With r²SCAN, we obtain for the (11-20) surface of niobium monosulfide (NbS) (#187) (9.8 Å film) a work function of 4.12 eV.
With WC, we obtain for the (100) surface of SrCu2O3 (Cmmm) (5.9 Å film) a work function of 3.99 eV.
With PBEsol, we obtain for the (100) surface of MnFeCo (I4mm) (5.6 Å film) a work function of 4.08 eV.
Calculations on the (100) surface of rutile tungsten dioxide (#136) (12.5 Å film) with AM05 yield a work function of 5.79 eV. When WO2 (P21/c) is measured, the work function is 4.95 eV.